DFT results

formula & space group & system & functional & electron work function [eV] \\
\hline
Hf3Rh2PdGaAl2 & Amm2 & (010) slab, slab thickness = 6.2 Å & HSE06 & 4.19 \\